Simulation summary

V2CS (R-3m), (11-20) surface, 9.1 Å film; HISS; calculated VBM–CBM gap: 0.00 eV